First-principles data

second transition state in the aqueous cleavage of the Ge-H bond of GeH(SiH3)(OH)-H (a cluster model of SiGe) by HF, 3 further explicit waters, etchant at 1 mol/L, associative path; at this point: Ge-H breaks and 4 H transfers by B3LYP-D4/C-PCM -> Ge-H bond distance (bond to the leaving group) 1.824 Å, magnitude of the imaginary frequency ν‡ 948 cm⁻¹
ligand-exchange pathway from GeH4 + Zn(C2H5)2 to GeH3CH2CH3 + ZnH(C2H5) in the gas phase by ωB97X-D3(BJ) -> bond length r(Ge–H) (reactant 1, reacting bond) 1.53 Å, Mayer bond index for the Ge-H bond that reacts in the first reactant 0.96, q_Hirshfeld(Ge) in the first reactant 0.24 e, Zn–C bond length (reacting bond, second reactant) 1.96 Å, Mayer bond index for the Zn-C bond that reacts in the second reactant 0.97, Hirshfeld (stockholder) charge of zinc in the second reactant 0.48 e
gaseous GeHEt3⁺, doublet, cation of: triethylgermane by ωB97X-D3(BJ) -> center-to-ligand Ge-H separation 1.535 Å, shortest Ge–C bond length (central atom to ligand) 1.929 Å, longest centre–ligand distance r_max(Ge–C) 2.276 Å, smallest angle subtended at germanium by two bonded carbon atoms 101 deg, ∠(C–Ge–C)_max 120 deg, narrowest C–Ge–H angle 96 deg
gaseous GeHI2⁺, singlet, cation of: diiodogermyl radical by ωB97X-D3(BJ) -> Ge–H distance 1.522 Å, center-to-ligand Ge-I separation 2.376 Å, narrowest H–Ge–I angle 119 deg, maximum H-Ge-I angle 120 deg, angle I-Ge-I 121 deg
gaseous GeH3(SH), name: (sulfanyl)germane by ωB97X-D3(BJ) -> center-to-ligand Ge-H separation 1.532 Å, Ge–S distance 2.216 Å, smallest angle subtended at germanium by two bonded hydrogen atoms 110 deg, ∠(H–Ge–H)_max 111 deg, narrowest H–Ge–S angle 105 deg, maximum H-Ge-S angle 110 deg
second transition state in the aqueous cleavage of the Ge-H bond of Ge(GeH3)F2-H (a cluster model of germanium) by HF, 3 further explicit waters, etchant at 1 mol/L, associative path; at this point: Ge-H breaks and H transfer by B3LYP-D4/C-PCM -> Ge-H bond distance (bond to the leaving group) 1.858 Å, magnitude of the imaginary frequency ν‡ 698 cm⁻¹
third transition state in the aqueous cleavage of the Ge-H bond of GeH(GeH3)2-H (a cluster model of germanium) by water (helped by ethylenediamine), 3 further explicit waters, etchant at 1 mol/L, associative path; at this point: H transfer by B3LYP-D4/C-PCM -> Ge-H bond distance (bond to the leaving group) 5.681 Å, magnitude of the imaginary frequency ν‡ 1174 cm⁻¹
gaseous GeH3Cl by PBE0-D3(BJ) -> central-atom-to-ligand Ge-H distance 1.522 Å, central-atom-to-ligand Ge-Cl distance 2.154 Å, IAO charge on the central Ge 0.58 e, QTAIM charge on the central Ge 1.54 e
gaseous GeH3(iBu)⁺, doublet, cation of: isobutylgermane by ωB97X-D3(BJ) -> center-to-ligand Ge-H separation 1.523 Å, center-to-ligand Ge-C separation 2.205 Å, narrowest C–Ge–H angle 99 deg, maximum C-Ge-H angle 101 deg, angle H-Ge-H 117 deg